DFT results

Crystal	Symmetry	Method	Theoretical VBM–CBM gap [eV]
Na2HgTe2	I4/mmm	HSE06	1.64
K₂MgCdBi₂	P4̄m2, #115	HSE06	0.49